Simulation summary

| Compound | Case | Functional | Remark | ⁹³Nb quadrupolar coupling constant (C_Q) [MHz] |
|---|---|---|---|---|
| baddeleyite-type hafnium dioxide | Nb–F defect pair (Nb_Hf–F_i), charge +1, spin 1/2, about C1 symmetry, nucleus: Nb with 7 O at 1.90 to 2.28 Å, part of the defect, 3.88 Å from the atom with the most spin | DD-PBE0 on HSE06 geometries | not checked against measurements | -74.7 |